DFT results

DFT (PBEsol) gives Cu₃In₅Ni₂ (P3m1) a ΔE_f of 0.15 eV/atom.

PET-OMAD-S (machine-learned potential) gives BrI₂PbTl (Pmmm) (2 GPa) a V/N of 36.7 A^3/atom.